Formula, Space group, Functional, Result
MnRh4CuIn2, P4/mmm, r2SCAN meta-GGA, shear modulus 66.9 GPa; Young's modulus 179 GPa; Poisson ratio 0.33; density 10.6 g/cm³; hydrostatic bulk modulus 180 GPa; universal anisotropy index 1.5
Cs₂TiCl₂F₄, C2/m, r2SCAN+rVV10, "electrons per atom (filled shells, F 2p) 5.6; band centre from the valence band top (filled shells, F 2p) -2.67 eV"
AgCuZrSe₃, P2₁/m, r2SCAN meta-GGA, elastic constant (C44) 11.6 GPa; elastic constant (C55) 27.0 GPa; elastic constant (C66) 6.7 GPa; elastic constant (C15) -2.5 GPa; elastic constant (C25) -6.3 GPa; elastic constant (C35) 5.1 GPa
MgPtCuZn, I4̄m2, r2SCAN meta-GGA, resistivity times mean free path along worst axis 10.7 ×10⁻¹⁶ Ω m²